Simulation summary

Crystal & Symmetry & System & Theory & Result \\
\hline
TiWMoSe$_6$ & P3m1 & - & rVV10 & calculated band gap 0.00 eV \\
TiNbPd$_8$ & P4/m & external pressure of 4 GPa & HISS & calculated band gap 0.00 eV \\
Ti4AgAl5 & P4/mmm & +2.4% uniaxial strain along [001], other dimensions held & EAM (force field) & energy relative to the unstrained cell 1.884 meV/atom; uniaxial stress, positive in tension 1.309 GPa \\
Sb$_2$AsTe & R$\bar{3}$m & - & TM & volume 26.5 Å³ per atom \\
TiVCSi & P$\bar{3}$m1 & -0.8% [0001] uniaxial strain & HSE12s & volume 11.7 Å³ per atom \\
Sr$_3$Bi$_2$Se$_6$ & R$\bar{3}$m & uniaxially strained by +2.4% along [1$\bar{1}$00], zero transverse strain & r²SCAN+D3(BJ) & mean distance to the nearest neighbour 3.017 Å; shortest distance from Se to its first shell of neighbours 2.883 Å; longest distance from Se to its first shell of neighbours 3.163 Å \\
BeHgGe$_2$P$_4$ & Aem2 & - & HSE & energy relative to the I-4 order 29.39 meV/atom \\
La$_4$RhCu$_3$ & Pmm2 & - & HSE & lowest optical phonon at the zone centre (negative if imaginary) 31.67 cm⁻¹ \\
TiMoCo & P3m1 & - & r²SCAN & density of states within about 0.2 eV of the Fermi level 1.181 states/eV per atom; mean Fermi velocity 2.474 10⁵ m/s; spin polarisation near the Fermi level 1.27 %; largest spin moment on one atom 1.532 μB \\
CoAuCuBi3 & P-3m1 & at 6 GPa & mTASK & calculated band gap 0.00 eV \\
ordered Sn$_{1.25}$Ge$_{0.75}$Pb & P3m1 & - & r²SCAN & density of states within about 0.4 eV of the Fermi level 0.263 states/eV per atom \\
ordered Sn$_{0.5}$Si$_{2.5}$N$_4$ & Pm & - & GFN1-xTB (tight binding) & volume 11.6 Å³ per atom \\